The (Ge_Ni + Ni_Ge) defect complex in ScNiGe (Pnma, #62) (charge: 0) was studied in DFT-r2SCAN, where its swap energy ΔE_swap for two nearby atoms equals 2.14 eV.

Within DFT-r2SCAN, the (B_Y + Y_B) defect complex in YB2C (Pbam, #55) (charge: 0) (remark: ends as another defect, in which an exchanged atom lies far from the site that it was given) is found to have a swap energy ΔE_swap for two nearby atoms of 10.32 eV.

Mg and Te on each other's sites in Mg4TeSe3 (R3m) (charge: 0) was studied in r2SCAN+rVV10 (remark: ends as another defect, in which an exchanged atom lies far from the site that it was given), where its swap energy ΔE_swap for two nearby atoms equals 6.64 eV.

Within DFT-r2SCAN, the (B_La + La_B) defect complex in La3B2N4 (Immm, #71) (charge: 0) (remark: ends as another defect, in which an exchanged atom lies far from the site that it was given) is found to have a swap energy ΔE_swap for two nearby atoms of 8.33 eV.